Q: What does B3LYP-D4/C-PCM with 12 explicit outer waters give for [Sb(C6H4O7)(H2O)2]⁻(aq) (roughly square pyramidal, singlet, ligand bound by 1 alcohol O and 2 carboxyl O; ligand, in any protonation state: citrate)?
A: The mean bond length from Sb to the ligand's alcohol O is 2.010 Å, the average Sb–O(carboxyl) bond length is 2.219 Å, the average Sb–OH₂ bond length is 2.367 Å, the number of H-bonds donated by the solute to the outer waters is 3 and the number of HOH···solute hydrogen bonds from the outer waters is 5.